Simulation summary

## pristine W(110), HfI4 adsorbed on a full inhibitor layer of butylphosphonic acid (bound by BuPO3H2 → PC4H10O3* + ½ H2; 5.4 per nm²), less one molecule per cell,, 1.48 nm² supercell
transition-state theory on rev-vdW-DF2//r²SCAN+rVV10 results
remark: not checked against measurements; the reference layer relaxed to a lower form; with estimated vibrations
log10[k$_{des}$,mol (s⁻¹)] at 150 °C: 12.4

## V_O in a-InGaZnO$_{4}$ (cooling rate 270 K/ps), sample-averaged
HSE06 (relaxed in HSE06) + transition-state theory with r²SCAN prefactors results
remark: a learned potential made the glass; not checked against measurements
activation energy E$_{a}$ for diffusion of the defect with charge +2 between 100 and 400 °C: 1.43 eV